Computed values

amorphous SiO2 with 4.1 OH per nm², intact adsorbed dicobalt hexacarbonyl tert-butylacetylene, coverage 0.69 per nm² by r2SCAN on r2SCAN+rVV10 geometries (remark: one small patch, and a learned potential made the glass; the surface is metastable, as it has a lower form) => vacuum-level shift upon adsorption (vs. the adsorbate-free surface) 0.21 eV
zinc-blende GaAs [F-43m], Ta on Ga's site, neutral, 2 unpaired electrons by PBEsol (partly with r2SCAN force constants) + T-matrix and Boltzmann transport (remark: the same calculation in r2SCAN missed its lab check; leaves out scattering by the defect's spin or reorientation; from a small supercell, whose images affect the defect strongly) => κ_lat(300 K) at a defect concentration of 1×10¹⁷ cm⁻³ 35.9 W/m·K, k_L (300 K, defect conc. 1e18 cm⁻³) 35.4 W/m·K, phonon contribution to the thermal conductivity at 300 K with 1 × 10¹⁹ defects per cm³ 31.8 W/m·K, lattice thermal conductivity at 300 K for a defect concentration of 1 × 10²⁰ cm⁻³ 21.1 W/m·K, κ_L at 300 K with 1 × 10²¹ defects/cm³ 9.15 W/m·K
clean Rh(111), Si atom (in C4H12N2Si; bonded to 2 N, and to 3 Rh of the surface) of reacted SiH2(NMe2)2 (split into C4H12N2Si (on Rh) and 2 × H (on Rh)), adsorbate coverage of 1.01 per nm² by PBEsol ΔSCF on r2SCAN+rVV10 geometries (remark: not checked against measurements; other products may be lower) => core-level Si 2p3/2 binding-energy shift (relative to Si bonded to 2 H and 2 N in gaseous SiH2(NMe2)2, after adding the adsorbate-free surface's work function) -0.98 eV
gas-phase reaction Al(CH3CH(CH3)O)(CH3)2 + HOSiH2OSiH2OH → Al(OSiH2OSiH2OH)(CH3)2 + CH3CH(CH3)OH, second reactant: a molecular model of a pair of neighbouring silanols; surface modeled: silica by r2SCAN-D4//ωB97X-D3(BJ) (remark: not checked against measurements; the new group bends back onto the metal, which a surface may not allow) => enthalpy of reaction at 298 K -82.8 kJ/mol
formation of CHOH* and O* from HCOOH* on the Ru(0001) slab with EtCp preadsorbed at a surface density of 1.9 nm⁻², A = 1.59 nm² by harmonic transition-state theory on rev-vdW-DF2 (remark: this method missed its lab check on clean surfaces' barriers) => log10 of the forward rate coefficient in s⁻¹ at 200 °C 4.8, log10 of the forward rate coefficient in s⁻¹ at 300 °C 6.1, log10 of the forward rate coefficient in s⁻¹ at 400 °C 7.0
excess Ba atom in non-crystalline Si3N4, q = 0, cell-to-cell mean by HSE06 on r2SCAN geometries (remark: not checked against measurements; a learned potential made the glass; the guest binds to a flaw of the glass in some cells; a lower path may be missing) => migration barrier over 10 Å from the lowest-energy site 7.90 eV
unpassivated silicon (100) in the p(2×2) tilted-dimer structure, surface Si atom (bonded to 3 Si, and to Si of the adsorbate; 0.2 Å below the adsorbate-free surface's top heavy atom) beside reacted SiMe3F (split into C3H9Si (on Si) and F (on Si)), adsorbate coverage of 0.85 per nm² by r2SCAN on r2SCAN+rVV10 geometries (remark: other products may be lower) => initial-state Bader charge of Si (no core hole) -0.13 e, Bader atomic charge q(Si) in the core-hole final state, hole charge counted -1.47 e
gas-phase reaction Ti(NHtBu)4 → Ti(NHtBu)3 + NHtBu by a collision-limit estimate on ωB97M(2)//PBE0-D3(BJ) (remark: not checked against measurements) => log10 of an upper bound on the high-pressure rate constant in s⁻¹ at 200 °C -17.6, log10 of an upper bound on the high-pressure rate constant in s⁻¹ at 300 °C -10.9, log10 of an upper bound on the high-pressure rate constant in s⁻¹ at 400 °C -6.2
reaction Ti(N(CH3)2)2(NH2)* → Ti(N(CH3)2)(NH2)* + N(CH3)2* on N/Ti-terminated TiN(100) by rev-vdW-DF2 (remark: this method puts whole depositions too far uphill) => reaction energy with each species adsorbed separately 0.84 eV
cobalt disilicide [Fm-3m], fluorite structure, (001)[110] shear, other stress components relaxed by RPBE (remark: not checked against measurements; in r2SCAN an instability sets in before the peak) => engineering shear strain at peak shear stress 35 %
sodium-substituted zincblende Zn0.67Mg0.33O with a cation-site dopant fraction of 4.17% balanced by vacancies at 2.08% of the oxygen positions, zero external stress, random alloy modelled by one Zn30Mg16Na2O47 SQS by DFT-PBEsol (remark: not checked against measurements) => unit-cell parameter a 4.577 angstrom
model ruthenium native oxide, disordered RuO2 on Ru(0001), OH density 3.8 per nm², reaction Ru(EtCp)2 → C14H17Ru* + H* (by C-H scission, on the surface's metal atoms; Ru(EtCp)2 = bis(ethylcyclopentadienyl)ruthenium) at a full inhibitor layer of (dimethylamino)trimethylsilane (bound by SiMe3(NMe2) + H* → SiC3H9* + C2H7N; 2.5 per nm²), less one molecule per cell,, 1.57 nm² slab cell, gas phase at 10 Pa by transition-state theory on optB88-vdW//r2SCAN+rVV10 (remark: not checked against measurements; from a constrained structure, not a true saddle; its electronic state is in doubt; one patch of a glass that a learned potential made; other bonds change too; with estimated vibrations) => log10(k_rev/s⁻¹) at 250 °C 12.3
MoCl5 adsorbed on hydroxylated monoclinic HfO2(-111), with 2.3 terminal OH, 2.3 bridging OH and 2.3 H2O per nm², adsorbed as the whole molecule, 0.76 per square nanometre by r2SCAN+rVV10 (remark: partly dissociated, with a bond stretched by over 18%; a bond of the surface opens) => Q_Bader(adsorbate), net -0.61 e, VL shift upon adsorption 1.00 eV, size of the Hirshfeld-partitioned spin moment on the adsorbed species 1.04 μ_B
Sr2TiO4 in the Ruddlesden-Popper structure, (001) film clamped to the lattice of SrVO3, space group I4/mmm, the ideal Ruddlesden-Popper cell's axes a ≤ b by DFT-PBEsol (remark: the same calculation in PBEsol on the r2SCAN+rVV10 structure missed its lab check) => ion-clamped dielectric constant in the a direction 5.18, high-frequency dielectric constant along b 5.18, c-axis electronic dielectric constant 4.80
TiCl4 on fluorinated TiO2(101) (anatase) carrying 5.2 terminal F and 5.2 bridging F per square nanometre, adsorbed as the whole molecule, 0.86 per square nanometre by HSE06-D3//r2SCAN+rVV10 (remark: not checked against measurements) => energy of adsorption, negative when adsorption is favorable -0.55 eV
otherwise H-terminated 4H-SiC(0001) with bilayer steps, reaction F* + H* → HF(g) (recombinative desorption) at two neighbouring atoms of a step's edge (C-F and C-H), surface supercell of 2.62 nm² by HSE06-D3(BJ)//r2SCAN+rVV10 (remark: r2SCAN+rVV10 missed its lab check on barriers; a higher saddle may lie on the way; a spin crossing wasn't calculated; its electronic state is in doubt; other bonds change too; the surface rearranged as it relaxed) => energy barrier of the reverse surface reaction, from adsorbed products 1.13 eV
clean Mo(110), reaction [C4H10N]* + MoCl5 → Cl* + [C4H10N]MoCl4* at a full inhibitor layer of butylamine (bound by BuNH2 → C4H10N* + ½ H2; 5.9 per nm²), less one molecule per cell,, supercell area of 1.54 nm² by rev-vdW-DF2//r2SCAN+rVV10 (remark: not checked against measurements; its electronic state is in doubt) => reaction energy from the separated reactants to the adsorbed products -3.81 eV
bimolecular gas-phase addition step Si2H6 + MoO2I2 → MoO(SiH3O)(SiH3)I2 by ωB97M-V//ωB97X-D3(BJ) (remark: not checked against measurements) => enthalpy of reaction at 298 K -83.9 kJ/mol, Gibbs free energy of the products relative to the reactants at 100 °C and 1 bar -25.0 kJ/mol, Gibbs free energy of the products relative to the reactants at 200 °C and 1 bar -8.4 kJ/mol, Gibbs free energy of the products relative to the reactants at 300 °C and 1 bar 8.2 kJ/mol, Gibbs free energy of the products relative to the reactants at 400 °C and 1 bar 24.7 kJ/mol
transition state of the gas-phase ligand exchange MoH2Cp2 + AlCl3 → MoHCp2Cl + AlHCl2, on the singlet surface by ωB97X-D3(BJ) => length of the developing aluminum–hydrogen bond 1.59 angstrom, Mayer's bond order for the nascent aluminum-hydrogen bond 0.74
wurtzite GaN with Si on 12.5% of the cation sites and compensating vacancies on 4.17% of the cation sites, stress-free, one quasi-random Ga40Si6N48 cell, uniform polarization reversal through the layered hexagonal structure by DFT-PBEsol (remark: the same calculation in r2SCAN+rVV10 missed its lab check; real films switch at far lower fields) => intrinsic coercive field for forward switching, from the steepest slope of the energy path 38.0 MV/cm, backward intrinsic coercive field (maximum-slope estimate from the switching path) 36.5 MV/cm
Co(Me-amd)2 adsorbed on Al/Co-terminated CoAl(110), Me-amd: N,N'-dimethylacetamidinate by r2SCAN+rVV10//rev-vdW-DF2 (remark: the same calculation in rev-vdW-DF2 missed its lab check on binding energies; may be bound too weakly, as this method favours another spin; the slab's lower magnetic state isn't used) => ΔG_ads (harmonic approximation, 200 °C, 10 Pa) -1.88 eV, ΔG_ads (harmonic approximation, 300 °C, 10 Pa) -1.47 eV, ΔG_ads (harmonic approximation, 400 °C, 10 Pa) -1.06 eV
amorphous Al2O3 with 7.2 OH/nm², inhibitor layer of 2,2,6,6-tetramethyl-3,5-heptanedione (enol) (bound by Hthd + OH* → C11H19O2* + H2O), supercell area of 1.11 nm² by HSE06-D3(BJ)//r2SCAN+rVV10 (remark: r2SCAN+rVV10 missed its lab check on layers' densities and losses; one patch of a glass that a learned potential made; the slab has a lower form) => θ_sat, until sites run out or further molecules gain over 1.0 eV less than the first 1.8 molecules per nm²
cubic boron arsenide [F-43m], antimony on the boron site, neutral, defect concentration 1 × 10²⁰ cm⁻³ by r2SCAN + T-matrix and Boltzmann transport (remark: this method missed its lab check; rough, as its electronic state depends on the k-points; rough, as an atom is too loosely held to be harmonic) => mode-averaged phonon scattering rate at 1.5 THz due solely to defect-induced mass disorder 0.64 ns⁻¹, mode-averaged phonon scattering rate at 2 THz due solely to defect-induced mass disorder 2.7 ns⁻¹, mode-averaged phonon scattering rate at 3 THz due solely to defect-induced mass disorder 39 ns⁻¹, mode-averaged phonon scattering rate at 4 THz due solely to defect-induced mass disorder 130 ns⁻¹, mode-averaged phonon scattering rate at 6 THz due solely to defect-induced mass disorder 36 ns⁻¹, mode-averaged phonon scattering rate at 8 THz due solely to defect-induced mass disorder 52 ns⁻¹
gaseous Hf(OtBu)4 by PBE0-D3(BJ) => d_Hf-O (central atom-ligand bond) 1.914 angstrom, intrinsic atomic orbital partial charge on the central hafnium 1.53 e, atoms-in-molecules (AIM) charge of the central Hf atom 2.68 e
gas-phase reaction VCl3(NMe2) → VCl3 + NMe2 by CCSD(T)//PBE0-D3(BJ) (remark: not checked against measurements; the program warned about an electronic state) => enthalpy of bond dissociation at 298 K 309.6 kJ/mol
rutile TiO2 supercell (8 formula units) with 1 Ge substituting for Ti, monodomain P-1 phase in a (101) film epitaxially constrained to the RuO2 lattice, referred to ideal rutile axes, fixed strain, T = 0 K by DFT-PBEsol (remark: the same calculation in r2SCAN+rVV10 missed its lab check; undoped rutile TiO2 comes out much too soft) => static relative permittivity ε_r (lowest principal value) 100, principal static dielectric constant ε_2 (ε_1 ≤ ε_2 ≤ ε_3) 132, ε_static (largest eigenvalue) 179
copper dialuminide [I4/mcm], interstitial sulfur diffusion, along [001], where transport is fastest, 1 bar S2 atmosphere, treated as an ideal dilute solution without compound formation by PBEsol + harmonic transition-state theory on rescaled r2SCAN geometries and vibrations (remark: not checked against measurements; beyond the dilute limit, so only a formal value) => log₁₀ of the permeability Φ (atoms m⁻¹ s⁻¹) at 100 °C 7.9
layered hexagonal (held flat) ZnO with Mg on 50% of the cation sites, stress-free, one quasi-random Zn24Mg24O48 cell by DFT (LDA) (remark: not checked against measurements) => energy difference from the wurtzite phase, E − E_wurtzite 9.2 meV per formula unit
monoclinic ZrO2 [P21/c], Ca on Zr's site next to interstitial H, charge -1, C1 symmetry, local vibrational mode: the highest of 2, mainly a stretch of O-H by HSE06 at r2SCAN's lattice (remark: rough, as the stretch pulls hard on its neighbours) => harmonic wavenumber 3360 cm⁻¹
N(CH3)3 on the mixed aluminum/scandium-terminated Al3Sc (111) surface by r2SCAN+rVV10//rev-vdW-DF2 (remark: the same calculation in rev-vdW-DF2 missed its lab check on binding energies) => ΔG_ads (harmonic approximation, 200 °C, 10 Pa) 0.16 eV, ΔG_ads (harmonic approximation, 300 °C, 10 Pa) 0.41 eV, ΔG_ads (harmonic approximation, 400 °C, 10 Pa) 0.65 eV
Si3N4 in the amorphous state, one Ar atom by transition-state theory on r2SCAN+rVV10 (remark: not checked against measurements; a learned potential made the glass; uncertain by an order of magnitude or more; a real film may be far more permeable; in some cells a lower path may be missing, or the gas only turns or shifts at the saddle, or counted from a lower form of the glass) => log10 permeability in mol/(m s Pa) at 25 °C (dilute-gas limit, median of 5 cells) -137.2, log10 permeability in mol/(m s Pa) at 200 °C (dilute-gas limit, median of 5 cells) -91.8, log10 permeability in mol/(m s Pa) at 400 °C (dilute-gas limit, median of 5 cells) -68.8, log10 permeability in mol/(m s Pa) at 900 °C (dilute-gas limit, median of 5 cells) -45.6
model of the nitrided Si(001)–SiO2 interface, mean line of the regular Si atoms inside the Si in a stack by PBEsol ΔSCF on HSE06 geometries (remark: one small model of the interface) => Si 2p XPS peak position in binding energy (Si VBM at zero, calibrated to one measured peak) 99.60 eV